Calculated properties

PBEsol predicts that AcCs4Te8Y3 (space group C2/m) has an alloy formation enthalpy from the P63/mmc parent compounds CsAcTe2 and CsYTe2 of 11.65 meV atom⁻¹.
MS0 gives AcCs2Te4Y (space group Imm2) (remark: doubtful: it includes the strain energy of another functional's geometry) an alloy formation enthalpy from the P63/mmc parent compounds CsAcTe2 and CsYTe2 of 12.69 meV atom⁻¹.